First-principles data

| Compound | Space group | Case | experiment | Method | Remark | Result |
|---|---|---|---|---|---|---|
| orthorhombic lead sulfide (PbS) | Cmcm, No. 63 | - | PbS (Fm-3m): formation enthalpy -100.4 kJ/mol (298 K) | HSE06+D3 | - | formation energy -0.58 eV/atom |
| tetragonal ordered Ga0.5Al0.5Bi | I-42d, No. 122 | - | - | r²SCAN+rVV10 | with spin-orbit coupling | energy above competing phases 49 meV/atom |
| monoclinic lanthanum palladium arsenide (La28Pd11As) | Cm, No. 8 | arsenic dissolved at low concentration | - | r²SCAN | - | heat of solution of the dopant -3.34 eV; heat of solution of the dopant at saturation 0.34 eV; change of volume by one atom of the dopant 4.6 Å³; binding energy of the dopant with a vacancy 0.11 eV |
| cubic Cs-Pd-Bi compound CsPd4Bi12 | Im-3, No. 204 | - | - | r²SCAN+rVV10 | - | density 10.41 g/cm³; energy above competing phases -3 meV/atom; cohesive energy 3.12 eV/atom; states at Fermi level 0.53 per eV per atom |
| rhombohedral uranium aluminum silicide (U2Al3Si) | R-3m, No. 166 | - | - | r²SCAN | - | bulk modulus 84 GPa |
| orthorhombic thulium gallium sulfide (TmGaS3) | Ama2, No. 40 | - | - | HSE06+D3 | 4f moments left out | net magnetic moment 0.00 μB/atom |
| monoclinic zirconium titanium nitride (Zr2TiN2) | C2/m, No. 12 | (201) facet | - | r²SCAN+rVV10 | - | work function 2.88 eV |
| monoclinic Ca2Ge3O8 | C2/m, No. 12 | - | - | PBEsol | - | density 4.67 g/cm³; energy above competing phases 1 meV/atom |
| monoclinic cadmium zinc sulfide (CdZn2S3) | Cc, No. 9 | start: r²SCAN | - | GW (G0W0@r²SCAN) | - | calculated band gap 3.10 eV |
| tetragonal ordered Hg0.5Cd0.25Zn0.25S (001) surface | I-42m, No. 121 | - | - | r²SCAN | - | surface energy 0.25 J/m2 |
| D022 Ni3V | - | - | - | RPA on RPBE's orbitals, for r²SCAN's lowest face | - | surface energy by the RPA 2.61 J/m² |
| trigonal ordered CdSe0.5S0.5 (10-10) surface | P3m1, No. 156 | - | - | band alignment in G0W0 (on r²SCAN's bands) | - | ionisation energy by G0W0 at the most stable face 6.94 eV; electron affinity by G0W0 4.94 eV |